First-principles data

Q: What does r²SCAN give for ZrTiCSe [P-6m2]?
A: The density of states at the Fermi energy is 0.23 per eV per atom.

Q: What does r²SCAN give for Cr3P2 [Pnma]?
A: The density of states at the Fermi energy is 0.29 per eV per atom.

Task: estimate the r2SCAN+rVV10 result for La<sub>4</sub>NTeSe<sub>2</sub> [Cmcm].
Answer: density of states at the Fermi energy 0.68 per eV per atom

Q: What does r²SCAN give for LaNbGe [P4/nmm]?
A: The density of states at the Fermi energy is 0.48 per eV per atom.

Task: estimate the r²SCAN result for VFePt<sub>2</sub> [P4/mmm].
Answer: density of states at the Fermi energy 0.56 per eV per atom

Task: estimate the r²SCAN result for Sr<sub>2</sub>Pt<sub>3</sub>ZnAs<sub>4</sub> [P-4m2].
Answer: density of states at the Fermi energy 0.24 per eV per atom

Q: What does r²SCAN give for ErZnIn [P6<sub>3</sub>/mmc]?
A: The density of states at the Fermi energy is 0.59 per eV per atom.

Task: estimate the r²SCAN result for SrZnGa2 [Pnma].
Answer: density of states at the Fermi energy 0.37 per eV per atom

Task: estimate the r²SCAN result for Hf<sub>2</sub>Zr<sub>2</sub>C<sub>3</sub> [C2/m].
Answer: density of states at the Fermi energy 0.32 per eV per atom

Q: What does r²SCAN give for Y<sub>2</sub>RhPd [Fm-3m]?
A: The density of states at the Fermi energy is 0.51 per eV per atom.

Q: What does r²SCAN give for La<sub>2</sub>Rh<sub>4</sub>InGe<sub>3</sub> [P-4m2]?
A: The density of states at the Fermi energy is 0.66 per eV per atom.

Q: What does r²SCAN give for BaSrSn<sub>2</sub> [Cmcm]?
A: The density of states at the Fermi energy is 0.33 per eV per atom.

Task: estimate the r²SCAN result for 1H-CaAlSi [P-6m2].
Answer: density of states at the Fermi energy 0.32 per eV per atom

Task: estimate the r²SCAN result for ScNi<sub>2</sub>B<sub>4</sub> [Immm].
Answer: density of states at the Fermi energy 0.50 per eV per atom

Task: estimate the r²SCAN result for SrNiPd<sub>2</sub>Ga<sub>4</sub> [R-3m].
Answer: density of states at the Fermi energy 0.34 per eV per atom

Task: estimate the r²SCAN result for Nb3Fe8Ga [P3m1].
Answer: density of states at the Fermi energy 0.76 per eV per atom

Q: What does r²SCAN give for Pd2Pt9Cu [P4/mmm]?
A: The density of states at the Fermi energy is 1.43 per eV per atom.

Task: estimate the r²SCAN result for NiPt<sub>6</sub>Sn [P4/mmm].
Answer: density of states at the Fermi energy 0.86 per eV per atom

Task: estimate the r²SCAN result for La<sub>2</sub>Ni<sub>3</sub>RuSi<sub>4</sub> [P-4m2].
Answer: density of states at the Fermi energy 0.41 per eV per atom

Q: What does r²SCAN give for SrPd<sub>2</sub>GeSi [P4/nmm]?
A: The density of states at the Fermi energy is 0.46 per eV per atom.

Task: estimate the r²SCAN result for Ta4Nb3Mn [P4/mmm].
Answer: density of states at the Fermi energy 1.04 per eV per atom

Task: estimate the r2SCAN+U result for CaEuFeNbO<sub>6</sub> [F-43m].
Answer: density of states at the Fermi energy 0.14 per eV per atom

Q: What does r²SCAN give for Zr<sub>2</sub>CoP<sub>2</sub> [P6<sub>3</sub>/mmc]?
A: The density of states at the Fermi energy is 0.25 per eV per atom.

Q: What does r²SCAN give for LaRuIr<sub>2</sub>Ga<sub>4</sub> [R-3m]?
A: The density of states at the Fermi energy is 0.36 per eV per atom.